First-principles data

Formula & Case & Functional & Remark & Result \\
\hline
model 3 of the SiO₂/Si(001) interface & Si dangling bond (backed by three Si, a centre of the Pb family) with added SH near the interface, z = 0.9 Å into Si, with z = 0 at interface 1 & r²SCAN & one site in one model; the site was built around H, so may be tight; a lower structure may be missing; not checked against measurements & SH-radical binding energy (bound if >0), q = 0 before and after binding 3.02 eV; binding energy (positive if bound) relative to a free SH radical (Fermi level at the VBM of Si) 3.02 eV; binding energy (positive if bound) relative to a free SH radical (Fermi level at mid-gap of Si) 3.02 eV; binding energy (positive if bound) relative to a free SH radical (Fermi level at the CBM of Si) 2.85 eV \\
O vacancy–SH complex near the amorphous SiO₂/amorphous InGaZnO₄ interface (model 2) & d_int = 0.5 Å (in a-InGaZnO₄, from interface #1) & HISS & one site in one model; includes a wider rearrangement of the stack; the passivant doesn't stay bonded at the defect; not checked against measurements & SH-radical binding energy (bound if >0), q = +1 before and after binding 4.57 eV; SH binding energy E_b (vs. free radical, E_F at the a-InGaZnO₄ CBM, positive = bound) 4.11 eV \\
Si dangling bond (backed by two Si and one O) with added SH near the interface of HfO2/SiO2 on Si(001) & 0.6 Å deep in Si, interface 1, top SiO₂/Si(001) interface & r²SCAN & one site in one model; the site was built around H, so may be tight; a lower structure may be missing; not checked against measurements & SH-radical binding energy (bound if >0), q = 0 before and after binding 2.93 eV; binding energy (positive if bound) relative to a free SH radical (Fermi level at the VBM of Si) 2.82 eV; binding energy (positive if bound) relative to a free SH radical (Fermi level at mid-gap of Si) 2.93 eV; binding energy (positive if bound) relative to a free SH radical (Fermi level at the CBM of Si) 2.93 eV \\
a Si dangling bond (backed by one Ge, one O and one Si) with added SH near the interface of HfO2/SiO2 on Si0.75Ge0.25(001) strained to Si & 0.6 Å into the Si0.75Ge0.25 from interface 1, the upper (001) face of Si0.75Ge0.25 against SiO2 & HISS & one site in one model; the site was built around H, so may be tight; a lower structure may be missing; not checked against measurements & SH-radical binding energy (bound if >0), q = 0 before and after binding 2.80 eV; binding energy (positive if bound) relative to a free SH radical (Fermi level at the VBM of Si0.75Ge0.25) 2.45 eV; binding energy (positive if bound) relative to a free SH radical (Fermi level at mid-gap of Si0.75Ge0.25) 2.80 eV; binding energy (positive if bound) relative to a free SH radical (Fermi level at the CBM of Si0.75Ge0.25) 2.80 eV \\
an O vacancy with added SH near the interface of amorphous HfO2 on amorphous In2O3 & 0.6 Å into the amorphous In2O3 from interface 1 & HISS & one site in one model; the passivant doesn't stay bonded at the defect; not checked against measurements & SH-radical binding energy (bound if >0), q = +1 before and after binding 3.38 eV; SH binding energy E_b (vs. free radical, E_F at the a-In₂O₃ CBM, positive = bound) 2.87 eV \\